Simulation summary

Li4ClI3 (space group P3m1) by MACE-MPA-0+D3(BJ) (machine-learned potential) (remark: without LO-TO splitting) -> highest zone-center phonon frequency 411 cm⁻¹